{"compound": "HfZrO4", "space_group": "P21", "method": "DFT-PBE", "computed Eg^dir [eV]": 3.800}
{"compound": "orthorhombic tridymite (silica)", "space_group": "C222₁", "system": "+0.75% [100] uniaxial strain", "method": "DFT-PBE", "computed bandgap energy [eV]": 5.53, "measured": "unstrained SiO2 (hexagonal, P3121): band gap 8.9 eV (direct)"}